Computed values

HSE run on LiGdW2O8 (P2/c) finished: computed minimum vertical gap between the valence and conduction bands = 5.20 eV, computed Eg^SOC = 5.11 eV
HSE run on NdBr2Cl (Cmcm) (remark: 4f levels left out) finished: computed minimum vertical gap between the valence and conduction bands = 4.30 eV
HSE run on Rb6CaCl8 (R-3) finished: computed minimum vertical gap between the valence and conduction bands = 6.23 eV, computed Eg^SOC = 6.17 eV
HSE run on La5As2O10Cl (C2/m) finished: computed minimum vertical gap between the valence and conduction bands = 4.58 eV, computed Eg^SOC = 4.54 eV
HSE run on Na4SeO5 (I4) finished: computed minimum vertical gap between the valence and conduction bands = 3.58 eV, computed Eg^SOC = 3.35 eV
HSE run on Mn2O(PO4) (P-1) finished: computed minimum vertical gap between the valence and conduction bands = 1.81 eV
HSE run on CsDy2Ag3Te5 (Cmcm) (remark: 4f levels left out) finished: computed minimum vertical gap between the valence and conduction bands = 1.76 eV, computed Eg^SOC = 1.44 eV, computed min. direct gap (incl. SOC) = 1.57 eV
r2SCAN+rVV10 run on BaSeS3 (Pnma) finished: computed minimum vertical gap between the valence and conduction bands = 1.70 eV